Simulation summary

Within r2SCAN, the rubidium oxide RbO3 (space group P21/c) is found to have a largest atomic moment of 0.29 μB, a magnetisation of 0.00 T and a lead of parallel spins over the best other order of -1 meV per magnetic atom. the potassium lanthanum iridium oxide KLa2IrO6 (space group P21/c) was studied in r2SCAN, where its largest atomic moment equals 0.84 μB, its magnetisation equals 0.00 T and its lead of parallel spins over the best other order equals -3 meV per magnetic atom. Within r2SCAN+U, the cesium nickel rhodium oxide Cs2NiRhO6 (space group C2/c) is found to have a largest atomic moment of 1.01 μB, a magnetisation of 0.00 T and a lead of parallel spins over the best other order of -21 meV per magnetic atom. Mn2F5 (space group P-1) was studied in r2SCAN+U, where its largest atomic moment equals 4.07 μB, its magnetisation equals 0.00 T and its lead of parallel spins over the best other order equals -11 meV per magnetic atom. Within PBE0, the gadolinium scandium tungsten oxide GdScWO6 (space group P321) is found to have a largest atomic moment of 6.86 μB, a magnetisation of 0.71 T and a lead of parallel spins over the best other order of 0.0 meV per magnetic atom. Within r2SCAN, Hf9Zr4Fe23 intermetallic (space group Amm2) is found to have a largest atomic moment of 2.61 μB, a magnetisation of 0.90 T, a size of the spin polarisation at Fermi level of 4 % and a lead of parallel spins over the best other order of 52 meV per magnetic atom. Sc3Co4As4 (space group Immm) was studied in r2SCAN, where its largest atomic moment equals 0.78 μB, its magnetisation equals 0.00 T, its size of the spin polarisation at Fermi level equals 0.0 % and its lead of parallel spins over the best other order equals -12 meV per magnetic atom. Within r2SCAN, Cs2FeGeTe4 (space group C2) is found to have a largest atomic moment of 3.42 μB, a magnetisation of 0.14 T and a lead of parallel spins over the best other order of 2 meV per magnetic atom. the copper iron oxide CuFe2O4 (space group I-4) was studied in r2SCAN, where its largest atomic moment equals 3.51 μB, its magnetisation equals 0.13 T and its lead of parallel spins over the best other order equals -221 meV per magnetic atom. In the lab, CuFe2O4 (tetragonal spinel, I41/amd) shows a saturation magnetisation of 0.17 T (298 K, slow cooled). FeCl2F (space group C2) was studied in r2SCAN+U, where its largest atomic moment equals 3.89 μB, its magnetisation equals 0.00 T and its lead of parallel spins over the best other order equals -130 meV per magnetic atom. Within PBE, FeIr3 intermetallic (space group Pm-3m) is found to have a largest atomic moment of 2.54 μB, a magnetisation of 0.00 T, a size of the spin polarisation at Fermi level of 0.0 % and a lead of parallel spins over the best other order of -136 meV per magnetic atom. Within r2SCAN+U, NaCa2Fe2O5 (space group P-1) is found to have a largest atomic moment of 3.99 μB, a magnetisation of 0.10 T and a lead of parallel spins over the best other order of -13.5 meV per magnetic atom. UOs (space group P63/mmc) was studied in r2SCAN, where its largest atomic moment equals 2.04 μB, its magnetisation equals 0.57 T, its size of the spin polarisation at Fermi level equals 49 % and its lead of parallel spins over the best other order equals 51 meV per magnetic atom. Within r2SCAN, Sr2MnFeAs2F2 (space group P42/nmc) (remark: the magnetic order is undecided) is found to have a largest atomic moment of 3.82 μB, a magnetisation of 0.08 T, a size of the spin polarisation at Fermi level of 100 % and a lead of parallel spins over the best other order of -288.9 meV per magnetic atom. the sodium lithium manganese oxide Na2Li3Mn3O8 (space group P2/m) was studied in r2SCAN+U, where its largest atomic moment equals 3.32 μB. Within r2SCAN+U+rVV10, the silver manganese chloride Ag2Mn3Cl8 (space group C2/m) (remark: the magnetic order is undecided) is found to have a largest atomic moment of 4.48 μB, a magnetisation of 0.00 T and a lead of parallel spins over the best other order of -8 meV per magnetic atom.